Crystal	Symmetry	System	Method	Remark	Result
VTiW2O8	P2/m	neutral O vacancy (Vac_O) (next to 2 Ti and 1 W), 24 atoms per supercell	GGA-PBEsol	not the ground state	density of states N(E) averaged over approximately E_F ± 0.4 eV 0.550 states/eV per atom; spin polarisation near the Fermi level 2.19 %; total magnetization of the cell 1.857 μB; maximum local spin moment 1.279 μB
Hf2Zr2TiSe10	Cm	sheet, 1 layer	HSE06+D3	-	valence band maximum below the vacuum level 6.0 eV
ZrSc3Mg2	P4/mmm	-	GGA-PBEsol	-	atomic volume 23 Å³/atom
Cu4CaP2	R-3m	Si incorporated on the P sublattice (Si_P), 1 of 8 replaced	MACE-MPA-0 (machine-learned potential)	-	substitution energy 0.6 eV